Calculated properties

1. ε-FeSi: r2SCAN volume 11.0 Å³/atom
2. UCoSn (P-62m, no. 189): r2SCAN volume 19.6 Å³/atom